DFT results

| Compound | Symmetry | System | Functional | Remark | Result |
|---|---|---|---|---|---|
| wurtzite AlN | - | - | a switching path (energies and Berry phases in r2SCAN) | - | ideal switching field 37.7 MV/cm |
| orthorhombic Nb4Ca2SrNaO12 | Pmmn | - | r2SCAN meta-GGA | - | cell volume per atom 12.4 Å^3/atom |
| orthorhombic Sn2AgLiSi3As6 | I222 | temperature: 300 | derived from AMSET without the carriers' screening of phonons (r2SCAN's bands fitted to HSE06's, with spin-orbit coupling), and from the phonons' Boltzmann equation (r2SCAN+rVV10) | - | maximum p-type thermoelectric figure of merit at 300 K (calculated κL) 0.26 |
| tetragonal Os2TmSi2 | I4/mmm | - | r2SCAN meta-GGA | 4f moments left out | net spin moment 0.00 μB per atom |
| orthorhombic IrRe8W | Amm2 | (100) face | r2SCAN meta-GGA | - | surface energy per unit area 2.76 J m⁻² |
| monoclinic AuIr9Zr10Ge2Sb8 | Cm | (010) face | r2SCAN+rVV10 | - | ionization potential (IP) 4.21 eV |
| Mn3Ni2Zn | P-3m1 | - | r2SCAN meta-GGA | - | elastic shear modulus 72 GPa; E 185 GPa |
| LaBO3 | Pnma | - | r2SCAN meta-GGA | - | net spin moment 0.00 μB per atom |